Q: What does r2SCAN+U give for NiSc2NpO8 [C2/m]?
A: The mean Bader charge (Ni) is 1.52 e, the mean Bader charge (Sc) is 2.12 e, the mean Bader charge (Np) is 2.99 e and the mean Bader charge (O) is -1.09 e.

Task: estimate the r2SCAN result for ErMg [Pm-3m].
Answer: mean Bader charge (Er) 0.68 e and mean Bader charge (Mg) -0.68 e